hexagonal Ta4AlC3 (0001) deposited on cubic SrTiO3 (100) was studied in r²SCAN+rVV10 with HSE06 band edges (remark: this method failed a lab check: a barrier's change between two metals on one substrate), where its electron injection barrier equals 0.07 eV and its hole injection barrier equals 3.26 eV.
the CdSe (0001)–ZrGe2 interface was studied in r²SCAN with HSE06 band edges (remark: this method failed a lab check: a barrier's change between two contacts on one III–V crystal; this method failed a lab check: a barrier's change between two nitrides or other such compounds on Si or Ge), where its electron injection barrier equals -0.62 eV and its hole injection barrier equals 2.04 eV.
Within r²SCAN+rVV10 with HSE06 band edges, hexagonal Nb5N6 (0001) deposited on orthorhombic OsAs2 (010) (remark: this method failed a lab check: a barrier's change between two metals on one substrate) is found to have an electron injection barrier of 0.34 eV and a hole injection barrier of 0.91 eV.
Within r²SCAN+rVV10 with HSE06 band edges, the TiO2 (101) (rutile type)/TiN (001) interface is found to have an electron injection barrier of 0.28 eV.
fcc Au (111) deposited on tetragonal ZnCN2 (110) was studied in r²SCAN+rVV10 with HSE06 band edges (remark: this method failed a lab check: a barrier's change between two metals on one substrate), where its electron injection barrier equals 3.27 eV and its hole injection barrier equals 1.65 eV.
the AlGaAs2 (001)–Mo3Ge interface was studied in r²SCAN with HSE06 band edges (remark: this method failed its lab check), where its electron injection barrier equals 0.85 eV and its hole injection barrier equals 0.89 eV.
Within r²SCAN with HSE06 band edges, MoRh3 on AlN(000-1) (remark: this method failed its lab check) is found to have an electron injection barrier of 2.34 eV and a hole injection barrier of 3.27 eV.
the AlGaN2 (0001)–Yb3Ge5 interface was studied in r²SCAN with HSE06 band edges (remark: this method failed its lab check), where its electron injection barrier equals 1.33 eV and its hole injection barrier equals 2.85 eV.
Within r²SCAN+rVV10 with HSE06 band edges, TaN (10-11) (P-6m2) deposited on orthorhombic Sn2S3 (001) (remark: this method failed a lab check: a barrier's change between two metals on one substrate) is found to have an electron injection barrier of 0.94 eV and a hole injection barrier of 0.29 eV.
the AlGaN2 (000-1)–NbSi2 interface was studied in r²SCAN with HSE06 band edges (remark: this method failed its lab check), where its electron injection barrier equals 0.99 eV and its hole injection barrier equals 3.20 eV.
Within r²SCAN+rVV10 with HSE06 band edges, 1L-HfSe2 in contact with NbN (100) (remark: this method failed a lab check: a barrier's change between two contacts, against spectra) is found to have an electron injection barrier of 0.163 eV and a hole injection barrier of 0.973 eV.
Within r²SCAN with hybrid band edges, an a-Hf0.6Si0.4O1.45N0.36/InAlAs2 gate stack (remark: a learned potential made the glass; this method failed its lab check) is found to have a conduction band offset (Hf0.6Si0.4O1.45N0.36 relative to InAlAs2) of 1.953 eV and a valence band offset (InAlAs2 relative to Hf0.6Si0.4O1.45N0.36) of 2.42 eV.
MgPd on 4H-SiC(000-1) was studied in r²SCAN with HSE06 band edges (remark: this method failed its lab check), where its electron injection barrier equals 1.80 eV and its hole injection barrier equals 1.34 eV.
the interface of ErAs(001) on GaAs(001), ending in As was studied in DFT (r2SCAN) (remark: an idealized interface; this method failed its lab check on Si and Ge), where its electron barrier height equals 0.99 eV and its Schottky barrier height for holes equals -0.03 eV.
Within r²SCAN with HSE06 band edges, Mo5Si3 on InAlP2(110) (remark: this method failed its lab check) is found to have an electron injection barrier of 0.95 eV and a hole injection barrier of 1.29 eV.
the Si (110)–C49-TiSi2 interface, with Pt segregation was studied in r²SCAN with HSE06 band edges (remark: this method failed its lab check), where its electron injection barrier equals 0.78 eV and its hole injection barrier equals 0.34 eV.